Formula; Space group; Functional; Inverse screening radius [Å⁻¹]
Cd2ZnSe3; Imm2; a fit to the RPA's screening (on r2SCAN's bands); 1.19